{"formula": "HfSiO4", "sg": "I41/amd", "case": "Al on Si's site next to Si on Hf's site, charge -2, C1 symmetry", "xc": "RPBE at r2SCAN's lattice", "⟨d(Al–O)⟩ over 4 O neighbors of the defect Al [Å]": 1.734}
{"formula": "the reaction Ni(iPr-amd)2* → Ni(iPr-amd)* + iPr-amd* on Al/Ni-terminated NiAl(110) precovered with 8.5 H per nm²", "case": "1.64 nm² cell, iPr-amd: N,N'-diisopropylacetamidinate", "xc": "harmonic transition-state theory on rev-vdW-DF2", "remark": "this method missed its lab check on clean surfaces' barriers; the barrier may be far too high, as the path may not begin at the reactant's lowest pose; the surface itself rearranges; DFT didn't follow the whole path; may be too fast, as any rise to the separated fragments isn't counted", "log10 of the forward rate constant in s⁻¹ at 200 °C": 6.7, "log10 of the forward rate constant in s⁻¹ at 300 °C": 7.7, "log10 of the forward rate constant in s⁻¹ at 400 °C": 8.4}
{"formula": "bare Ir(111)", "case": "ordered monolayer of C6H6O (R-OH → RO* + ½ H2, R = phenyl)", "xc": "BEEF-vdW on rev-vdW-DF2 geometries", "remark": "not checked against measurements; a thicker slab probably binds a little more strongly; a small difference, which magnifies errors", "ΔE per added molecule (4.49 → 5.24 molecules/nm², ΔE < 0 favorable) [eV]": 1.5}
{"formula": "the reaction Si2Cl6* → 2 SiCl3* on Ni-terminated δ-Ni2Si(100) (axes b < a < c) precovered with 13.4 Si per nm²", "case": "1.05 nm² cell", "xc": "r2SCAN+rVV10//rev-vdW-DF2", "remark": "the same calculation in rev-vdW-DF2 missed its lab check on clean surfaces' barriers; the surface itself rearranges; a lower path, on which other bonds change too, may exist; only an estimate, as no saddle converged", "reverse activation energy relative to the separately adsorbed products [eV]": 3.11}
{"formula": "hydroxylated α-cristobalite SiO2(101) (single silanols, 4.9 OH/nm²)", "case": "band of the antisymmetric deformation of CH3 bonded to C (mixed with the scissor of CH2 bonded to C and N; 2 modes per cell) at the reacting site before the step O-Hf(NEtMe)(OH)2* + H2O → O-Hf(OH)3* + HNEtMe (earlier: Hf(NEtMe)4 binds at O-H and loses NEtMe as HNEtMe, then H2O replaces the grafted group's NEtMe with OH, releasing HNEtMe (twice)), simulation cell of 1.6 nm²", "xc": "r2SCAN+rVV10", "remark": "not checked against measurements", "infrared intensity I⊥ (per cell, field perpendicular to the surface plane) [km/mol]": 1.1}
{"formula": "the gas-phase protolysis W(CH3O)Br4 + CH3OH → W(CH3O)2Br3 + HBr", "xc": "ωB97X-D3(BJ)", "S(TS) − S(separated reactants) at 298 K and 1 bar on the doublet spin surface [J/(mol K)]": -179.1, "ZPE(TS) − ΣZPE(isolated reactants) for the doublet path [kJ/mol]": -8.4}
{"formula": "(111) face of bare silver", "case": "ordered monolayer of the alkyne C6H10 (R-C≡CH → RCC* + ½ H2, R = butyl), molecules packed at 4.63 per nm², 1 to a cell", "xc": "optB88-vdW on rev-vdW-DF2 geometries", "remark": "not checked against measurements; noisy by about 0.05 eV", "φ (uncoated substrate) [eV]": 4.78}
{"formula": "a-In-Ga-O (cation ratio In:Ga = 3:1)", "case": "metal with a share of the trapped electrons at an O vacancy holding one H (charge -1; with two electrons trapped on metals)", "xc": "r2SCAN ΔSCF", "remark": "not checked against measurements; a learned potential made the glass; most sites may ionize in a larger cell; some sites aren't minima in HSE06; some sites include a lasting rearrangement of the glass; most sites are probably less stable than at charge +1", "Ga 2p XPS BE shift variability between sites where the probed atom is Ga (1 SD, n = 8) [eV]": 0.26, "In 3d XPS BE shift variability between sites where the probed atom is In (1 SD, n = 25) [eV]": 0.24}
{"formula": "amorphous In-Zn oxide (In:Zn = 1:3)", "case": "Zn atom (bonded to 4 O; 3.81 Å from the defect) at an O vacancy (charge 0; the missing O was bonded to 1 In and 3 Zn; nearest metals Zn at 1.5 Å, Zn at 1.5 Å, In at 2.1 Å, Zn at 2.5 Å and Zn at 3.0 Å)", "xc": "r²SCAN", "remark": "such values missed their lab check; a learned potential made the glass; it may ionize in a larger cell", "C_Q (e²qQ/h) of ⁶⁷Zn [MHz]": -22.3, "electric field gradient asymmetry parameter": 0.65}
{"formula": "amorphous Ga2O3", "case": "O atom (bonded to 4 Ga; 2.77 Å from the defect) at interstitial H (charge -1; as H on metal; nearest metals Ga at 1.6 Å, Ga at 2.8 Å, Ga at 2.9 Å, Ga at 3.0 Å and Ga at 3.2 Å)", "xc": "HSE06 on r2SCAN geometries", "remark": "such values missed their lab check; a learned potential made the glass; usually not the lowest form at this charge", "¹⁷O quadrupole coupling constant (C_Q) [MHz]": 1.90}
{"formula": "N-vacancy–2H complex near the interface of a SiO2 overlayer on the polar GaN faces", "case": "distance from interface 1 1.3 Å, within GaN, (0001) Ga-face in contact with SiO2", "xc": "r²SCAN", "remark": "one site in one model; the defect moves or rebonds away from this site; includes a wider rearrangement of the stack; an unsure charge correction; the passivant doesn't stay bonded at the defect; its depth differs with its charge; not checked against measurements", "binding energy (positive if bound) relative to 2 separate atoms of interstitial H 4.8 Å into the GaN (Fermi level at the VBM of GaN) [eV]": 0.64}
{"formula": "gas-phase reaction MoH2Cp2 + SiH(NH2)3 → MoH3Cp + Si(NH2)3(cyclo[CHCHCHCHCH])", "case": "second reactant: a molecular model of a hydride on nitride; surface modeled: silicon nitride", "xc": "PBE0-D3(BJ)//ωB97X-D3(BJ)", "remark": "not checked against measurements", "enthalpy of reaction at 298 K [kJ/mol]": 300.2}
{"formula": "fluorinated hexagonal (wurtzite) ZnO(10-10) with a surface F density of 11.9 nm⁻²", "case": "Cl atom (bonded to 3 Zn of the surface) of reacted TiCl4 (split into Cl3Ti (on F, O and Zn) and Cl (on Zn)), surface concentration Γ = 0.75 nm⁻²", "xc": "r2SCAN+rVV10", "remark": "the surface is metastable, as it has a lower form; other products may be lower", "shortest Cl(adsorbate)–Zn(surface) bond length [Å]": 2.34, "max. Cl-Zn bond length (adsorbate-substrate) [Å]": 2.48, "Δz above the uppermost heavy atom of the adsorbate-free surface [Å]": -0.8}
{"formula": "Zr at the (11-21)[1-100] symmetric tilt grain boundary in hcp Ru", "case": "one solute atom per 0.84 nm²", "xc": "r²SCAN", "remark": "only its sign was checked against measurements; the host has moments that may be an artifact", "solute-induced change in the work of separation per solute atom in the Rice-Wang model, solute staying where cleavage leaves it (negative = embrittling) [eV]": -0.93, "change in work of separation per area, solute retained at the site exposed by cleavage [J m-2]": -0.18}
{"formula": "4H-SiC", "sg": "P63mc, No. 186", "case": "calcium replacing silicon (Ca(Si)), 4H polytype, charge 0, spin 1, on the quasi-cubic site of Si, about Cs symmetry, nucleus: Ca with 5 C at 2.23 to 2.89 Å, part of the defect, 2.24 Å from the atom with the most spin", "xc": "r2SCAN on HSE06 geometries", "remark": "rough, as it's sensitive to the k-mesh; the isotropic part lacks core polarization", "isotropic hyperfine coupling constant a_iso of ⁴³Ca [MHz]": -11.1, "anisotropic ⁴³Ca hyperfine constant b (A∥ = a + 2b) [MHz]": 4.12}
{"formula": "Hf0.5Zr0.5O2 in the monoclinic P21/c phase, anion-doped with Se on 3.12% of anion sites", "case": "fully relaxed, single Hf16Zr16O62Se2 SQS", "xc": "HSE06 on r2SCAN+rVV10 geometries", "remark": "not checked against measurements", "total energy relative to the ferroelectric orthorhombic phase (Pca21) [meV per formula unit]": -75.6}